DFT results

crystal	symmetry	system	method	result
tantalum carbide (Ta5C3)	C2/m, #12	-	DFT (r2SCAN)	density 14.83 g/cm³; energy above competing phases 0 meV/atom; cohesive energy 8.53 eV/atom; states at Fermi level 0.27 per eV per atom
magnesium scandium telluride (Mg2Sc2Te5)	R3m, #160	-	r2SCAN+rVV10	density 4.76 g/cm³; energy above competing phases 24 meV/atom; cohesive energy 3.97 eV/atom
scandium gallium nitride (Sc3GaN4)	Cmmm, #65	-	DFT (r2SCAN)	density 4.95 g/cm³; energy above competing phases 167 meV/atom; cohesive energy 5.89 eV/atom
AcN	Fm-3m	-	DFT (r2SCAN)	density 9.44 g/cm³; cohesive energy 5.44 eV/atom; states at Fermi level 0.033 per eV per atom
ZnPtCrO3	Cm	-	r2SCAN+U	density 8.80 g/cm³; energy above competing phases 109 meV/atom; states at Fermi level 0.35 per eV per atom
Ta2NO7	P-1, #2	-	r2SCAN+rVV10	density 6.67 g/cm³; energy above competing phases 64 meV/atom; cohesive energy 6.34 eV/atom
VSbO4Se	P1, #1	-	r2SCAN+U+rVV10	density 5.27 g/cm³; energy above competing phases 62 meV/atom
tungsten molybdenum oxide (W2MoO7)	P21, #4	-	r2SCAN+U+rVV10	density 8.15 g/cm³; energy above competing phases 37 meV/atom; states at Fermi level 0.07 per eV per atom
intermetallic NiZn2Al	Amm2, #38	spin polarisation off	DFT (r2SCAN)	density 6.63 g/cm³; cohesive energy 3.08 eV/atom; states at Fermi level 0.344 per eV per atom
copper platinum sulfide (CuPtS2)	I41/amd, #141	-	r2SCAN+rVV10	density 8.71 g/cm³; energy above competing phases 209 meV/atom; cohesive energy 4.30 eV/atom; states at Fermi level 0.34 per eV per atom
KBa3Ir2NbO12	R3m, #160	-	DFT (r2SCAN)	density 7.16 g/cm³; energy above competing phases 3 meV/atom; cohesive energy 5.39 eV/atom
intermetallic LiFeRh4Ga6	C2/m, #12	-	DFT (r2SCAN)	density 9.20 g/cm³; energy above competing phases 53 meV/atom; cohesive energy 4.29 eV/atom; states at Fermi level 0.25 per eV per atom
intermetallic Mg2ZrAu	C2/m, #12	-	DFT (r2SCAN)	density 6.71 g/cm³; energy above competing phases 64 meV/atom; cohesive energy 3.48 eV/atom; states at Fermi level 0.61 per eV per atom
lutetium cobalt ruthenium oxide (Lu4Co3RuO14)	R-3m, #166	-	r2SCAN+U	density 8.46 g/cm³; energy above competing phases 25 meV/atom
lithium manganese fluoride (LiMnF4)	P21/c, #14	-	r2SCAN+U	density 3.50 g/cm³; energy above competing phases -17 meV/atom
intermetallic V2Ni2In	P4/mbm, #127	-	DFT (r2SCAN)	density 8.00 g/cm³; energy above competing phases 139 meV/atom; cohesive energy 4.27 eV/atom; states at Fermi level 0.77 per eV per atom
AuIrO4	P21/c	-	DFT (r2SCAN)	density 10.86 g/cm³; energy above competing phases 117 meV/atom; cohesive energy 4.07 eV/atom; states at Fermi level 0.52 per eV per atom
intermetallic SrGa2Sn3	Pnma, #62	-	DFT (r2SCAN)	density 5.76 g/cm³; energy above competing phases 4 meV/atom; cohesive energy 3.22 eV/atom; states at Fermi level 0.01 per eV per atom
Mg2CoO4	P4122	-	r2SCAN+U	density 4.17 g/cm³; energy above competing phases 171 meV/atom
thallium mercury telluride (Tl2Hg3Te4)	C2/c, #15	-	DFT (PBEsol)	density 9.00 g/cm³; energy above competing phases 12 meV/atom
cobalt silicide (Co3Si)	I4/mcm, #140	-	DFT (r2SCAN)	density 8.03 g/cm³; energy above competing phases 107 meV/atom; cohesive energy 4.85 eV/atom; states at Fermi level 0.75 per eV per atom
tantalum sulfide (Ta2S5)	Immm, #71	-	r2SCAN+rVV10	density 5.79 g/cm³; energy above competing phases 237 meV/atom; cohesive energy 5.41 eV/atom; states at Fermi level 0.09 per eV per atom
NiTeO4	P-421m	-	r2SCAN+U	density 6.33 g/cm³
YBi2SbTe6	P2/m, #10	-	r2SCAN+rVV10	density 6.69 g/cm³; cohesive energy 3.30 eV/atom